Simulation summary

NdB6 (space group Pm-3m)
functional: optB86b-vdW
elastic constant C33: 466 GPa
elastic constant C44: 65.3 GPa
elastic constant C66: 65.3 GPa
experiment: C44 59 GPa (single crystal, 200 K, ultrasonic)